formula  space group  system  theory  total spin population on the C atoms [electrons]  total spin population on the Cl atoms [electrons]  total spin population on the Si atoms [electrons]  total spin population on the V atoms [electrons]
4H-SiC  P63mc  Cl on C's site next to vanadium (V, which isn't a vacancy) on Si's site, 4H polytype, charge +2, spin 1, on the quasi-cubic site of C and the quasi-cubic site of Si, about C3v symmetry  DD-PBE0 on HSE06 geometries  0.10  0.04  0.13  1.73